PBEsol run on SiGe [Pmna, orthorhombic], -3% biaxial strain in (001), no Poisson relaxation finished: energy difference ΔE with respect to the unstrained lattice = 24.93 meV/atom, mean in-plane stress σ_∥ (positive = tensile) = -6.604 GPa
PET-OMAD-S+D3(BJ) (machine-learned potential) run on P-copper tungsten sulfide, (001) biaxial strain, ε = -1.5% finished: energy difference ΔE with respect to the unstrained lattice = 4.101 meV/atom, mean in-plane stress σ_∥ (positive = tensile) = -2.285 GPa
PBE0+D3(BJ)-ATM run on AlGaV2Se8 [C2, monoclinic], (001) biaxial strain, ε = -1.5% (remark: doubtful: it includes the strain energy of another functional's geometry) finished: energy difference ΔE with respect to the unstrained lattice = 2.819 meV/atom
PBEsol run on In6SbAs5 [P3m1], -3% uniaxial strain along [0001], other dimensions held finished: energy difference ΔE with respect to the unstrained lattice = 8.835 meV/atom, applied uniaxial stress (σ > 0 for tension) = -3.091 GPa
PBEsol run on beta-tin nitride, +3% biaxial strain in (0001), no Poisson relaxation finished: energy difference ΔE with respect to the unstrained lattice = 22.20 meV/atom, mean in-plane stress σ_∥ (positive = tensile) = 6.908 GPa
CHGNet 0.3.0 (machine-learned potential) run on Ba2NdSbO6 [R-3, rhombohedral], uniaxial strain ∥ [0001]: -1.2% finished: energy difference ΔE with respect to the unstrained lattice = 0.814 meV/atom, applied uniaxial stress (σ > 0 for tension) = -1.352 GPa
PET-MAD-S 1.6 (machine-learned potential) run on TaNbAsP [Imm2, orthorhombic], (001) biaxial strain, ε = -2% finished: energy difference ΔE with respect to the unstrained lattice = 13.64 meV/atom, mean in-plane stress σ_∥ (positive = tensile) = -6.666 GPa
PET-OMAD-S+D3(BJ) (machine-learned potential) run on WMo3S6Se2 [P3m1], +3% biaxial strain in the (0001) plane finished: energy difference ΔE with respect to the unstrained lattice = 25.88 meV/atom, mean in-plane stress σ_∥ (positive = tensile) = 7.815 GPa
PET-OMat-S (machine-learned potential) run on C54 titanium disilicide [Fddd, orthorhombic], (001) biaxial strain, ε = +1% finished: energy difference ΔE with respect to the unstrained lattice = 2.356 meV/atom, mean in-plane stress σ_∥ (positive = tensile) = 2.674 GPa
PBE run on fluorite calcium fluoride, uniaxial strain ∥ [001]: -0.5% finished: energy difference ΔE with respect to the unstrained lattice = 0.225 meV/atom, applied uniaxial stress (σ > 0 for tension) = -0.688 GPa
PET-OMAD-S (machine-learned potential) run on In5GaSe6, nanosheet, both in-plane lattice constants changed by +1.2% finished: energy difference ΔE with respect to the unstrained lattice = 2.078 meV/atom, mean in-plane 2D stress (positive = tensile) = 0.797 N/m
PBE run on GaAl6As6Sb [R3m], -1% biaxial strain in the (0001) plane finished: energy difference ΔE with respect to the unstrained lattice = 2.252 meV/atom, mean in-plane stress σ_∥ (positive = tensile) = -1.468 GPa
PET-MAD-S 1.6 (machine-learned potential) run on MgZrRuIn [P4mm], -1.5% uniaxial strain along [110] finished: energy difference ΔE with respect to the unstrained lattice = 1.817 meV/atom, applied uniaxial stress (σ > 0 for tension) = -1.885 GPa
PET-OMat-S (machine-learned potential) run on CoAu2Ag [C2/m], +1.6% uniaxial strain along [100] finished: energy difference ΔE with respect to the unstrained lattice = 0.782 meV/atom, applied uniaxial stress (σ > 0 for tension) = 0.918 GPa
GFN1-xTB (tight binding) run on In3AlP3As [P3m1], +0.75% uniaxial strain along [0001] finished: energy difference ΔE with respect to the unstrained lattice = 0.450 meV/atom, applied uniaxial stress (σ > 0 for tension) = 0.760 GPa
PBEsol run on rutile SnO2 [P42/mnm], +0.8% uniaxial strain along [001] finished: energy difference ΔE with respect to the unstrained lattice = 0.695 meV/atom, applied uniaxial stress (σ > 0 for tension) = 2.376 GPa